According to r2SCAN, the (310) surface plane of Er4OsBr4 (erbium osmium bromide) [C2/c, #15] has a surface energy γ of 0.2 J m⁻².

At the r2SCAN level, the (100) surface of Zr2Co2In [P4/mbm] shows a surface energy γ of 1.9 J m⁻².

At the r2SCAN level, the (0001) surface of MnZrO3 [R3c] shows a surface energy γ of 1.5 J m⁻².

At the r2SCAN level, the (112) surface plane of Ti3TaN2 (titanium tantalum nitride) [Cmcm, #63] shows a surface energy γ of 2.7 J m⁻².